Simulation summary

According to DD-PBE0 on HSE06 geometries, Ge on Si's site next to interstitial Cu in α-quartz SiO2 in P3221 (charge +2, spin 1/2, about C1 symmetry, nucleus: Ge with 4 O at 1.68 to 1.81 Å, part of the defect, 2.84 Å from the atom with the most spin) (remark: the isotropic part lacks core polarization) has a ⁷³Ge isotropic HF parameter a of 1.54 MHz and a uniaxial part (A∥ − A_iso)/2 of the Ge-73 hyperfine tensor of 0.06 MHz.

At the one-shot HSE06 on r2SCAN+rVV10 orbitals and geometries level, a free-standing (011) slab of polar orthorhombic (Pca21) HfO2 with 8 cation layers (polar axis [001], 37 Å² surface cell with 1 × (N substituted for O on the P+ surface, H⁺ adsorbed on the P− surface)) (remark: not checked against measurements; the bare film is only metastable; sensitive to the arrangement of H) shows a ΔIP vs. bare film (bulk VBM reference, mean of both surfaces) of -0.04 eV.

At the DD-r2SCAN level, O on As's site in zinc-blende AlAs in F-43m (net spin 1 μB at charge 0 and 0 μB at charge -1) shows a (0/−) thermodynamic transition level above the valence band edge of 1.61 eV and a (0/−) thermodynamic transition level below the conduction band edge of 0.74 eV.

At the BEEF-vdW on rev-vdW-DF2 geometries level, an ordered monolayer of the phosphonic acid C6H6F9O3P (R-PO(OH)2 → RPO3H* + H*, R = 1H,1H,2H,2H-perfluorohexyl, H* on a surface anion) on uncoated GaN(10-10) substrate (grafting density 2.03 molecules/nm², 1 per simulation cell) (remark: this kind of calculation missed its lab check; such changes were mostly too negative; protons moved, so the layer isn't quite the equation's product) shows a coating-induced vacuum level shift without band bending of 1.21 eV.